Within DFT-r2SCAN, Y7CuIr16O48 (P31m) (remark: the magnetic order is undecided) is found to have a magnetization M of 0.03 Bohr magnetons per atom.

A neutral nitrogen vacancy defect in As1 N1 Sr3 (Pnma, orthorhombic) was studied in DFT-r2SCAN, where its change in net magnetic moment per vacancy equals 0.00 Bohr magnetons.

Within DFT-r2SCAN, the (10-11) face of Li1 Pd3 Rh1 Zn3 (R-3m, rhombohedral) is found to have a surface energy σ of 1.51 J/m².

Within r2SCAN+rVV10, the (1 1 4) face of Pb1 Te32 Zn31 (Pm, monoclinic) is found to have a surface energy σ of 0.41 J/m².

Within DFT-PBEsol, the (2 1 1) face of scandium(II) oxide (ScO) (Fm-3m, cubic) is found to have a surface energy σ of 1.42 J/m².

Within DFT-r2SCAN, a hydrogen interstitial in Be3 Cu2 Ni1 (P-3m1, trigonal) is found to have a binding energy for single-H insertion of -0.76 eV, a change in cell volume induced by one extra hydrogen atom of 3.6 Å^3 and a M_tot(host cell + one H atom) − M_tot(host cell) of 0.00 Bohr magnetons.

The (1 1 0) face of Sr2LuNbO6 double perovskite was studied in DFT-r2SCAN, where its surface energy σ equals 1.21 J/m².

Cs1 La1 S2 (R-3m, rhombohedral) was studied in DFT-r2SCAN, where its theoretical minimum vertical gap between the valence and conduction bands equals 3.02 eV.

C2 Os1 Re4 (P63/mmc, hexagonal) was studied in DFT-r2SCAN, where its shear modulus equals 278 GPa and its Young's modulus equals 683 GPa.

Within DFT-r2SCAN, Ba1 K1 Mo1 O6 Rh1 (F-43m, cubic) is found to have a shear modulus of 100 GPa and a Young's modulus of 252 GPa.

Au1 Bi1 O16 Tm2 V4 (P-4m2, tetragonal) was studied in DFT-r2SCAN, where its ρ_calc equals 6.43 g cm⁻³.

Within DFT-r2SCAN, the (001) surface of SrCa(O2)(OH)2 (P2/m) is found to have an E_vac − E_VBM of 3.84 eV.

Within DFT-r2SCAN, Li2ZnZrO4 (I-4m2) is found to have an enthalpy of formation of -2.58 eV atom⁻¹.

La2 O6 U1 (P212121, orthorhombic) was studied in DFT-r2SCAN, where its ρ_calc equals 6.91 g cm⁻³, its E_compound − E_competing phases equals 34 meV/atom and its cohesion energy equals 7.02 eV atom⁻¹.

RbCu9Sn4 (R-3m) was studied in r2SCAN+rVV10, where its shear modulus equals 20 GPa and its Young's modulus equals 54 GPa.

Within RPBE, the (3 3 1) face of Au7 In3 Pd8 (Cmmm, orthorhombic) is found to have a RPBE-calculated adsorption energy E_ads for CO of -0.98 eV.

Within DFT-r2SCAN, S21 V11 (R-3, rhombohedral) is found to have a highest magnetic moment on any atom of 1.80 Bohr magnetons, a magnetization of 0.26 T and an E(lowest non-FM order) − E(FM) of 8 meV per magnetic atom.

The (0 0 1) face of Ge6 Ni6 Pd5 (I4/mmm, tetragonal) was studied in the study of adsorption in HSE06+D4 (starting from r2SCAN's structures), where its E_ads of CO (HSE06+D4) equals -0.22 eV.

Al31Sn16SbTe16 (P2) was studied in HSEsol, where its volume equals 29.7 Å^3/atom.

HfTi2C3 (P-3m1) was studied in DFT-r2SCAN, where its shear modulus equals 189 GPa and its Young's modulus equals 453 GPa.

Within DFT-HSE06, CdF2·2H2O (I-4m2, tetragonal) is found to have a theoretical minimum vertical gap between the valence and conduction bands of 6.21 eV.

Ir11 La4 (P-3m1, trigonal) was studied in DFT-r2SCAN, where its shear modulus equals 56 GPa and its Young's modulus equals 154 GPa.

Ga1 Hg1 In1 S2 Se2 (C2, monoclinic) was studied in DFT-r2SCAN, where its shallow-donor binding energy in the hydrogenic effective-mass approximation equals 16.86 meV, its donor Bohr radius equals 35.4 Å and its total (electronic + ionic) dielectric constant ε0 for screening of a point charge equals 12.1.

Within DFT-HSE06, Hf1 O6 Sn2 (P42/mnm, tetragonal) is found to have a theoretical bandgap of 4.21 eV.